DFT results

crystal & case & functional & remark & result \\
\hline
layered hexagonal AlN alloyed with Zn and Hf (12.5% and 12.5% of the cation sublattice, respectively), flat layers imposed & zero stress, one Al36Zn6Hf6N48 special quasirandom structure (SQS) & r²SCAN+rVV10 & - & volume per cation site 21.01 Å³; c/a ratio 1.277 \\
Sc-doped rocksalt GaN with 25% of the cation sites substituted & zero stress, one Ga36Sc12N48 special quasirandom structure (SQS) & HSE06 on r²SCAN+rVV10 geometries & this method missed its lab check & calculated band gap (counting any defect levels) 2.74 eV \\
sublimation 1/2 In2(C6H14NO)2(Me)4(s) → InC8H20NO(g) (C6H14NO has SMILES CNCC(C)(C)C[O-]) & P21/c molecular solid, 2 f.u. in each primitive cell, hypothetical packing borrowed from the analogous aluminum compound & r²SCAN-D4//rev-vdW-DF2 & the same calculation in rev-vdW-DF2 missed its lab check on differences between like compounds & static sublimation energy (no vibrations) 135.3 kJ/mol; sublimation enthalpy at 298 K (estimated as the static energy minus 2RT) 130.4 kJ/mol \\
Si & substitutional Pt dopant paired with a substitutional Al dopant, charge 0, spin 1/2, about C1 symmetry, nucleus: Si with 4 Si at 2.35 to 2.36 Å, 3.77 Å from the atom with the most spin & PBEsol on HSE06 geometries & the isotropic part lacks core polarization & isotropic ²⁹Si hyperfine coupling a -19.7 MHz; axial ²⁹Si hyperfine coupling b (A∥ = a + 2b) -3.96 MHz \\
gas-phase reaction GeMe3(OEt) → GeMe3(OH) + C2H4 & - & r²SCAN-D4//PBE0-D3(BJ) & not checked against measurements & activation enthalpy at 298 K (one step) 247.9 kJ/mol \\
SiFCH3 adsorbed on the (10-12) facet of TaSi2 with Si as the terminating layer & - & r²SCAN+rVV10//rev-vdW-DF2 & the same calculation in rev-vdW-DF2 missed its lab check & formation energy (against CH4(g), SiH4(g), HF(g) and H2(g)) -1.52 eV \\
the reaction CH3CHC(C)O* → CH2CHC(C)O* + H* on Ru(10-15) & - & rev-vdW-DF2 & not checked against measurements & reaction energy (each species adsorbed separately) -0.27 eV \\
amorphous 5:1:6 indium-gallium-zinc oxide & In atom (bonded to 6 O at 2.14 to 2.34 Å), non-defective cell, melt-quench realization 3 & HSE06 on r²SCAN geometries & such values missed their lab check, which had only other elements; a learned potential made the glass & quadrupole coupling C_Q of ¹¹⁵In -47 MHz \\
amorphous 4:2:3 indium-gallium-zinc oxide & Zn atom (with a share of the trapped electrons; neighbours O at 1.91, 1.91 and 2.11 Å; nearest metal In at 2.70 Å; 3.77 Å from the defect) at interstitial H (charge -1; as a hydroxyl; nearest metals In at 2.4 Å, In at 2.5 Å, Ga at 2.9 Å, Ga at 2.9 Å and In at 3.1 Å) & DFT (r2SCAN) & such values missed their lab check; a learned potential made the glass; it may ionize in a larger cell; metals trap two of the electrons, and in HSE06 such forms are almost never as stable as charge +1; includes a lasting rearrangement of the glass & quadrupole coupling C_Q of ⁶⁷Zn -29.0 MHz; field-gradient asymmetry η 0.03 \\
indium zinc oxide (amorphous, 1 In per 1 Zn) & H atom (neighbours In at 1.83 Å (which has 4 O), In at 1.98 Å (5 O); nearest O at 2.44 and 2.54 Å) at an O vacancy holding two H (charge 0; as two H on metals; the missing O was bonded to 4 In; nearest metals In at 2.1 Å, In at 2.1 Å, In at 2.3 Å, In at 2.5 Å and In at 3.5 Å) & LAK on r²SCAN geometries & such values missed their lab check, which had only other elements; a learned potential made the glass; includes a lasting rearrangement of the glass & quadrupole coupling C_Q of ²H 0.068 MHz; field-gradient asymmetry η 0.13 \\
Al_N substitution in the TiN(001)/amorphous Al2O3/TiN(001) sandwich & mixed Al/Ti site (1 Al, 5 Ti), 1.8 Å from the electrode's outermost plane at interface 1, 8.6×10¹³ cm⁻² & hybrid DFT (HSE06) & one site in one model; the defect moves or rebonds away from this site; includes a wider rearrangement of the stack; a hybrid's energy for a metal is a doubtful reference; not checked against measurements & formation energy at the electrode's Fermi level (against fcc Al and N2 molecules) 5.75 eV \\
amorphous SiO2 of low density & one CO molecule & PBE0-D3(BJ) on r²SCAN+rVV10 geometries & not checked against measurements; the glass is a bond-switching model & solution energy at the lowest site (from the free gas, negative if bound, median over 5 cells) -0.32 eV \\